Calculated properties

compound & symmetry & theory & result \\
\hline
NH4ZnF3 & P-4m2 & r2SCAN+rVV10 & D$_{calc}$ 3.42 g/cc; formation energy with respect to competing phases -11 meV per atom; cohesive energy (E$_{coh}$) 3.59 eV atom⁻¹ \\
Bi$_{3}$In & R-3m, rhombohedral & r2SCAN+rVV10 & D$_{calc}$ 9.47 g/cc; formation energy with respect to competing phases 63 meV per atom; cohesive energy (E$_{coh}$) 2.53 eV atom⁻¹; density of states at the Fermi energy 0.51 per eV per atom \\